Simulation summary

At the rev-vdW-DF2 level, Bi2S2Se [No. 166] shows an atomic volume of 27 Å³/atom.
At the DFT-HSE06 level, AuCu2In [No. 123] (remark: doubtful: it includes the strain energy of another functional's geometry) shows a formation enthalpy of -0.1 eV per atom.
At the DFT-PBEsol level, CaHgO2 [P63/mmc] shows a formation enthalpy of -1.8 eV per atom.
According to vdW-DF, HfMoS2Te2 [P3m1] has an atomic volume of 26 Å³/atom.
At the r2SCAN+D3(BJ) level, S5Te3Ti4 [No. 156] (fixed Sn4S5Te3 cell) shows a lowest zone-centre optic mode frequency (negative when imaginary) of -115.4 cm-1.
According to DFT-r2SCAN, LaCu2GeSi [I4mm] has a cell parameter a of 4.180 angstrom, a cell parameter along the c axis of 10.04 angstrom, a crystallographic density D_x of 6.942 g cm⁻³ and a mean nearest-neighbour (NN) spacing of 2.580 angstrom.
At the DFT-HSE06 level, Ru3Ta2 [No. 139] (remark: doubtful: it includes the strain energy of another functional's geometry) shows a formation enthalpy of -0.5 eV per atom.
According to DFT-PBEsol, KNaTl2Br4 [P2/m] has a shear sound speed (polycrystalline) of 1.282 km/s and a Debye temperature from elastic wave velocities of 133.0 K.